Computed values

KSr2CuO3 (Pmma) by r2SCAN -> volume 18 Å³ per atom
rock salt MgSe (Fm-3m), carriers: both by HSE06 with spin-orbit coupling where it matters, at 300 K -> density-of-states mass of the electrons in HSE06 0.62 mₑ, density-of-states mass of the holes in HSE06 1.48 mₑ
monoclinic Ba5Sb2P (C2/c) by r²SCAN+rVV10 (remark: the magnetic order is undecided) -> magnetic moment 0.1 μB per atom
tetragonal TiBaN2 (P4/nmm) by r2SCAN -> density 5.55 g/cm³, energy above competing phases -117 meV/atom, cohesive energy 5.60 eV/atom